DFT results

- Cu2Au3Ga [Cmmm, #65]: DFT (r2SCAN) plasma frequency 7.82 eV, rms Fermi velocity 11.1 ×10⁵ m/s, resistivity times mean free path 9.13 ×10⁻¹⁶ Ω m², lowest plasma frequency 7.72 eV, highest plasma frequency 7.92 eV, resistivity times mean free path along best axis 8.94 ×10⁻¹⁶ Ω m²
- Cr6AlSi [Pm-3, #200]: DFT (r2SCAN) plasma frequency 2.79 eV, rms Fermi velocity 2.92 ×10⁵ m/s, resistivity times mean free path 19.1 ×10⁻¹⁶ Ω m²
- AgAu4Zn3 [P4/mmm, #123]: DFT (r2SCAN) plasma frequency 8.39 eV, rms Fermi velocity 13.1 ×10⁵ m/s, resistivity times mean free path 9.36 ×10⁻¹⁶ Ω m², lowest plasma frequency 8.06 eV, highest plasma frequency 8.55 eV, resistivity times mean free path along best axis 8.96 ×10⁻¹⁶ Ω m²
- Hf3InP [Cmcm, #63]: DFT (r2SCAN) plasma frequency 3.42 eV, rms Fermi velocity 3.85 ×10⁵ m/s, resistivity times mean free path 17.1 ×10⁻¹⁶ Ω m², lowest plasma frequency 2.66 eV, highest plasma frequency 4.57 eV, resistivity times mean free path along best axis 10.2 ×10⁻¹⁶ Ω m²
- Pd2TeO6 [P42/mnm, #136]: DFT (r2SCAN) plasma frequency 1.26 eV, rms Fermi velocity 2.24 ×10⁵ m/s, resistivity times mean free path 75.9 ×10⁻¹⁶ Ω m², lowest plasma frequency 1.14 eV, highest plasma frequency 1.32 eV, resistivity times mean free path along best axis 73.7 ×10⁻¹⁶ Ω m²
- La2Pd3CuAs4 [P-4m2, #115]: DFT (r2SCAN) plasma frequency 3.51 eV, rms Fermi velocity 5.39 ×10⁵ m/s, resistivity times mean free path 23.1 ×10⁻¹⁶ Ω m², lowest plasma frequency 2.54 eV, highest plasma frequency 3.90 eV, resistivity times mean free path along best axis 18.8 ×10⁻¹⁶ Ω m²
- Zr2V2FeCo [Amm2]: DFT (r2SCAN) plasma frequency 1.36 eV, rms Fermi velocity 1.14 ×10⁵ m/s, resistivity times mean free path 33.4 ×10⁻¹⁶ Ω m², lowest plasma frequency 1.12 eV, highest plasma frequency 1.60 eV, resistivity times mean free path along best axis 26.7 ×10⁻¹⁶ Ω m²
- U2AsN2 [P-3m1]: DFT (r2SCAN) plasma frequency 1.24 eV, rms Fermi velocity 1.63 ×10⁵ m/s, resistivity times mean free path 55.1 ×10⁻¹⁶ Ω m², lowest plasma frequency 1.23 eV, highest plasma frequency 1.25 eV, resistivity times mean free path along best axis 53.7 ×10⁻¹⁶ Ω m²
- Co4ZnGe2 [R-3m]: DFT (r2SCAN) plasma frequency 4.08 eV, rms Fermi velocity 4.28 ×10⁵ m/s, resistivity times mean free path 13.2 ×10⁻¹⁶ Ω m², lowest plasma frequency 3.94 eV, highest plasma frequency 4.15 eV, resistivity times mean free path along best axis 12.8 ×10⁻¹⁶ Ω m²
- RbAu3Ga2 [Pnma, #62]: DFT (r2SCAN) plasma frequency 2.94 eV, rms Fermi velocity 5.18 ×10⁵ m/s, resistivity times mean free path 31.6 ×10⁻¹⁶ Ω m², lowest plasma frequency 2.00 eV, highest plasma frequency 3.78 eV, resistivity times mean free path along best axis 20.1 ×10⁻¹⁶ Ω m²
- Ba4La3YTe8 [R-3m, #166]: r²SCAN+rVV10 plasma frequency 3.38 eV, rms Fermi velocity 5.75 ×10⁵ m/s, resistivity times mean free path 25.9 ×10⁻¹⁶ Ω m², lowest plasma frequency 3.16 eV, highest plasma frequency 3.48 eV, resistivity times mean free path along best axis 24.7 ×10⁻¹⁶ Ω m²
- ordered Hf0.5Zr4.5Al [P4/mmm, #123]: DFT (r2SCAN) plasma frequency 2.89 eV, rms Fermi velocity 2.70 ×10⁵ m/s, resistivity times mean free path 16.9 ×10⁻¹⁶ Ω m², lowest plasma frequency 2.38 eV, highest plasma frequency 3.11 eV, resistivity times mean free path along best axis 14.4 ×10⁻¹⁶ Ω m²
- Ir2Zn5 [C2/c, #15]: DFT (r2SCAN) plasma frequency 4.11 eV, rms Fermi velocity 6.88 ×10⁵ m/s, resistivity times mean free path 21.0 ×10⁻¹⁶ Ω m², lowest plasma frequency 3.18 eV, highest plasma frequency 4.59 eV, resistivity times mean free path along best axis 17.3 ×10⁻¹⁶ Ω m²
- MnGe2 [C2/m, #12]: DFT (r2SCAN) plasma frequency 3.66 eV, rms Fermi velocity 4.02 ×10⁵ m/s, resistivity times mean free path 15.9 ×10⁻¹⁶ Ω m², lowest plasma frequency 3.10 eV, highest plasma frequency 4.37 eV, resistivity times mean free path along best axis 11.7 ×10⁻¹⁶ Ω m²
- Ca3Mg2Al7 [R-3m, #166]: DFT (r2SCAN) plasma frequency 4.84 eV, rms Fermi velocity 7.27 ×10⁵ m/s, resistivity times mean free path 15.9 ×10⁻¹⁶ Ω m², lowest plasma frequency 4.13 eV, highest plasma frequency 5.16 eV, resistivity times mean free path along best axis 14.0 ×10⁻¹⁶ Ω m²
- Fe2CoZnN [P4/mmm, #123]: DFT (r2SCAN) plasma frequency 3.67 eV, rms Fermi velocity 3.21 ×10⁵ m/s, resistivity times mean free path 13.5 ×10⁻¹⁶ Ω m², lowest plasma frequency 3.23 eV, highest plasma frequency 3.87 eV, resistivity times mean free path along best axis 11.7 ×10⁻¹⁶ Ω m²
- MgCuAg2 [Fm-3m, #225]: DFT (r2SCAN) plasma frequency 8.95 eV, rms Fermi velocity 12.9 ×10⁵ m/s, resistivity times mean free path 8.04 ×10⁻¹⁶ Ω m²
- Y4RuIn2 [C2/m, #12]: DFT (r2SCAN) plasma frequency 2.76 eV, rms Fermi velocity 3.17 ×10⁵ m/s, resistivity times mean free path 21.9 ×10⁻¹⁶ Ω m², lowest plasma frequency 2.52 eV, highest plasma frequency 3.04 eV, resistivity times mean free path along best axis 18.9 ×10⁻¹⁶ Ω m²
- MnNi4 [I4/m, #87]: DFT (r2SCAN) plasma frequency 5.51 eV, rms Fermi velocity 4.24 ×10⁵ m/s, resistivity times mean free path 9.86 ×10⁻¹⁶ Ω m², lowest plasma frequency 5.46 eV, highest plasma frequency 5.60 eV, resistivity times mean free path along best axis 8.44 ×10⁻¹⁶ Ω m²
- La3P2S [Immm]: r²SCAN+rVV10 plasma frequency 3.73 eV, rms Fermi velocity 7.11 ×10⁵ m/s, resistivity times mean free path 25.5 ×10⁻¹⁶ Ω m², lowest plasma frequency 3.38 eV, highest plasma frequency 3.93 eV, resistivity times mean free path along best axis 23.3 ×10⁻¹⁶ Ω m²
- MgPdCuGe [F-43m, #216]: DFT (r2SCAN) plasma frequency 6.82 eV, rms Fermi velocity 9.81 ×10⁵ m/s, resistivity times mean free path 10.6 ×10⁻¹⁶ Ω m²
- Sr3InSn3 [C2/m, #12]: DFT (r2SCAN) plasma frequency 1.20 eV, rms Fermi velocity 2.43 ×10⁵ m/s, resistivity times mean free path 94.0 ×10⁻¹⁶ Ω m², lowest plasma frequency 1.04 eV, highest plasma frequency 1.33 eV, resistivity times mean free path along best axis 85.4 ×10⁻¹⁶ Ω m²
- VIr2Pd [Ama2]: DFT (r2SCAN) plasma frequency 3.78 eV, rms Fermi velocity 3.24 ×10⁵ m/s, resistivity times mean free path 12.6 ×10⁻¹⁶ Ω m², lowest plasma frequency 3.02 eV, highest plasma frequency 4.25 eV, resistivity times mean free path along best axis 9.96 ×10⁻¹⁶ Ω m²
- MgPdZn6 [C2/m, #12]: DFT (r2SCAN) plasma frequency 6.65 eV, rms Fermi velocity 10.4 ×10⁵ m/s, resistivity times mean free path 12.4 ×10⁻¹⁶ Ω m², lowest plasma frequency 5.52 eV, highest plasma frequency 7.55 eV, resistivity times mean free path along best axis 10.3 ×10⁻¹⁶ Ω m²
- Re3Tc [P63/mmc, #194]: DFT (r2SCAN) plasma frequency 7.23 eV, rms Fermi velocity 6.16 ×10⁵ m/s, resistivity times mean free path 6.17 ×10⁻¹⁶ Ω m², lowest plasma frequency 6.86 eV, highest plasma frequency 7.91 eV, resistivity times mean free path along best axis 5.23 ×10⁻¹⁶ Ω m²
- BaC6 [P63/mmc, #194]: DFT (r2SCAN) plasma frequency 5.74 eV, rms Fermi velocity 8.45 ×10⁵ m/s, resistivity times mean free path 13.0 ×10⁻¹⁶ Ω m², lowest plasma frequency 3.14 eV, highest plasma frequency 6.68 eV, resistivity times mean free path along best axis 9.72 ×10⁻¹⁶ Ω m²
- LiCaPb [P-6m2]: DFT (r2SCAN) plasma frequency 2.59 eV, rms Fermi velocity 4.55 ×10⁵ m/s, resistivity times mean free path 35.1 ×10⁻¹⁶ Ω m², lowest plasma frequency 2.58 eV, highest plasma frequency 2.60 eV, resistivity times mean free path along best axis 33.6 ×10⁻¹⁶ Ω m²
- BaSn [I41/amd, #141]: DFT (r2SCAN) plasma frequency 2.22 eV, rms Fermi velocity 5.90 ×10⁵ m/s, resistivity times mean free path 60.6 ×10⁻¹⁶ Ω m², lowest plasma frequency 0.65 eV, highest plasma frequency 2.68 eV, resistivity times mean free path along best axis 41.9 ×10⁻¹⁶ Ω m²
- Ca6CuIn5 [Cmmm, #65]: DFT (r2SCAN) plasma frequency 5.06 eV, rms Fermi velocity 7.02 ×10⁵ m/s, resistivity times mean free path 14.7 ×10⁻¹⁶ Ω m², lowest plasma frequency 4.52 eV, highest plasma frequency 5.31 eV, resistivity times mean free path along best axis 13.5 ×10⁻¹⁶ Ω m²
- ZrTi2Sn [Cmcm, #63]: DFT (r2SCAN) plasma frequency 2.44 eV, rms Fermi velocity 3.03 ×10⁵ m/s, resistivity times mean free path 27.5 ×10⁻¹⁶ Ω m², lowest plasma frequency 2.10 eV, highest plasma frequency 2.72 eV, resistivity times mean free path along best axis 20.4 ×10⁻¹⁶ Ω m²
- KCaReH9 [Pnma, #62]: DFT (r2SCAN) plasma frequency 1.03 eV, rms Fermi velocity 1.84 ×10⁵ m/s, resistivity times mean free path 89.9 ×10⁻¹⁶ Ω m², lowest plasma frequency 0.61 eV, highest plasma frequency 1.54 eV, resistivity times mean free path along best axis 41.2 ×10⁻¹⁶ Ω m²
- MgRh3 [Imm2, #44]: DFT (r2SCAN) plasma frequency 5.51 eV, rms Fermi velocity 5.29 ×10⁵ m/s, resistivity times mean free path 9.16 ×10⁻¹⁶ Ω m², lowest plasma frequency 3.65 eV, highest plasma frequency 7.09 eV, resistivity times mean free path along best axis 5.87 ×10⁻¹⁶ Ω m²